{"compound": "BeCl2", "space_group": "No. 164", "system": "two-dimensional structure, number of layers: 4", "method": "MACE-MPA-0+D3(BJ) (machine-learned potential)", "energy of cleavage [J m-2]": 0.24}
{"compound": "Re3Se4Cl", "space_group": "No. 2", "method": "PET-MAD-S 1.6+D3(BJ) (machine-learned potential)", "volume [Å³/atom]": 22.1}